Calculated properties

formula	case	method	remark	reaction energy ΔEr with non-interacting reactants and non-interacting products [eV]
O₂Si≡Si• centre near the SiO2/Si(111) interface	1.4 Å into the amorphous SiO2 from interface 1, total charge 0, reaction: Si• + H2 → Si-H + H	r2SCAN+rVV10	one path at one site in one model; an end point may not be fully relaxed; the same calculation in HSE06 missed its lab check	0.81